Task: estimate the PBE+rVV10L result for Zr substituting for Ta in TiWTaC3 [I4mm] (1 in 5).
Answer: density of states within about 0.4 eV of the Fermi level 0.344 states/eV per atom

Task: estimate the r²SCAN+D3(BJ) result for PtSeS [#156].
Answer: density of states within about 0.4 eV of the Fermi level 0.086 states/eV per atom

Task: estimate the PBE result for Ni3IrSi4 [#6].
Answer: density of states within about 0.4 eV of the Fermi level 0.284 states/eV per atom

Q: What does PBE give for Sb substituting for Si in 3R-CaSi2 (under -1.2% of biaxial strain in the (0001) plane, 3.12% Sb)?
A: The density of states within about 0.4 eV of the Fermi level is 0.247 states/eV per atom.

Q: What does LDA give for Bi substituting for Sn in GeSi2C2Sn [I-4m2] (1 in 5)?
A: The density of states within about 0.4 eV of the Fermi level is 0.169 states/eV per atom.

Q: What does PBEsol give for Ni substituting for Co (next to 12 Co) in FeCo3 [#123] (1 in 24)?
A: The density of states within about 0.4 eV of the Fermi level is 1.177 states/eV per atom, the spin polarisation near the Fermi level is -41.57 %, the net spin moment of the cell is 56.83 μB and the largest spin moment on one atom is 2.420 μB.

Q: What does WC give for TiVSi4 [#13]?
A: The density of states within about 0.4 eV of the Fermi level is 0.368 states/eV per atom.

Task: estimate the PBEsol result for In substituting for Si (site 4 of 4) in Ni3PdSi4 [#6] (25% In).
Answer: density of states within about 0.4 eV of the Fermi level 0.289 states/eV per atom

Q: What does PBEsol give for SnPbSi4Ge6 [C222]?
A: The density of states within about 0.4 eV of the Fermi level is 0.092 states/eV per atom.

Task: estimate the r²SCAN+SOC result for Sr2SnSbP2 [#99] (remark: doubtful).
Answer: density of states within about 0.4 eV of the Fermi level 0.237 states/eV per atom

Q: What does r2SCAN give for a neutral Ge vacancy (next to 1 Ge and 3 Sn) in SnGeSi [P3m1] (24-atom cell)?
A: The density of states within about 0.4 eV of the Fermi level is 0.191 states/eV per atom.

Q: What does PBE give for the neutral H interstitial in GaAlNAs [#156] (36-atom cell)?
A: The density of states within about 0.4 eV of the Fermi level is 0.153 states/eV per atom.

Q: What does r2SCAN give for GdCo5 [P6/mmm]?
A: The density of states within about 0.4 eV of the Fermi level is 1.087 states/eV per atom, the spin polarisation near the Fermi level is -73.33 % and the largest spin moment on one atom is 6.599 μB.

Task: estimate the PBE result for TiNbB4 [P6/mmm].
Answer: density of states within about 0.4 eV of the Fermi level 0.250 states/eV per atom

Task: estimate the revPBE result for a neutral N vacancy in HfMoN2 [#187] (36-atom cell).
Answer: density of states within about 0.4 eV of the Fermi level 0.476 states/eV per atom

Q: What does PBE give for C substituting for B in AlB2-type YB2 (25% C)?
A: The density of states within about 0.4 eV of the Fermi level is 0.251 states/eV per atom.

Task: estimate the PBE result for a neutral N vacancy (next to 2 Nb and 4 V) in NbVN2 [#51] (32-atom cell).
Answer: density of states within about 0.4 eV of the Fermi level 0.462 states/eV per atom

Task: estimate the PBEsol result for pyrite-type PtBi2 [Pa-3].
Answer: density of states within about 0.4 eV of the Fermi level 0.357 states/eV per atom

Task: estimate the PBE+D3(BJ) result for Nb substituting for Mo in TaMoS3Se [#156] (1 in 4).
Answer: density of states within about 0.4 eV of the Fermi level 0.445 states/eV per atom

Task: estimate the PBEsol result for orthorhombic PtSi.
Answer: density of states within about 0.4 eV of the Fermi level 0.238 states/eV per atom

Q: What does r²SCAN+rVV10 give for WNbGeSi3 [#6]?
A: The density of states within about 0.4 eV of the Fermi level is 0.237 states/eV per atom.

Task: estimate the PBEsol result for a neutral vanadium vacancy in B2 VMn (32-atom cell) (remark: doubtful: the average over energy may be far from the value at the Fermi level itself, and can even change the other way).
Answer: density of states within about 0.4 eV of the Fermi level 0.656 states/eV per atom

Task: estimate the optB88-vdW result for TaWSe4 [#187].
Answer: density of states within about 0.4 eV of the Fermi level 0.372 states/eV per atom

Q: What does PBEsol give for Sn3Ge2Si [#156]?
A: The density of states within about 0.4 eV of the Fermi level is 0.148 states/eV per atom.

Q: What does GFN1-xTB (tight binding) give for a neutral Ge vacancy (site 2 of 2) in Si3CGe2 [#156] (24-atom cell)?
A: The density of states within about 0.4 eV of the Fermi level is 0.235 states/eV per atom.

Q: What does PW91 give for Co substituting for Ni in ScNi2Si2 [#139] (25% Co)?
A: The density of states within about 0.4 eV of the Fermi level is 0.649 states/eV per atom, the spin polarisation near the Fermi level is 0.15 %, the net spin moment of the cell is 0.969 μB and the largest spin moment on one atom is 0.548 μB.

Task: estimate the PBE result for SnSi5Ge3C3 [#8].
Answer: density of states within about 0.4 eV of the Fermi level 0.098 states/eV per atom and energy of mixing from SnSi5Ge6 and SnSi5C6 in the Cm structure 307.6 meV/atom

Task: estimate the rev-vdW-DF2 result for a neutral S vacancy (next to 3 Sn) in TiSn3S4Te4 [#160] (24-atom cell).
Answer: density of states within about 0.4 eV of the Fermi level 0.497 states/eV per atom

Q: What does PBE+D3(BJ) give for Al substituting for Sn in ordered Sn0.375Si0.125Ge0.5 [#215] (1 in 12) (remark: doubtful)?
A: The density of states within about 0.4 eV of the Fermi level is 0.128 states/eV per atom.

Task: estimate the r2SCAN result for P substituting for N (next to 3 Hf and 3 Zr) in HfZrTiN3 [P3m1] (16.7% P).
Answer: density of states within about 0.4 eV of the Fermi level 0.345 states/eV per atom

Task: estimate the PBEsol result for a neutral Fe-on-Co antisite in Co2FeSi [Fm-3m] (32-atom cell) (remark: doubtful).
Answer: density of states within about 0.4 eV of the Fermi level 0.728 states/eV per atom and spin polarisation near the Fermi level -42.36 %

Task: estimate the SCAN result for a neutral Zr vacancy (next to 3 C and 3 N) in Zr2CN [#164] (36-atom cell).
Answer: density of states within about 0.4 eV of the Fermi level 0.228 states/eV per atom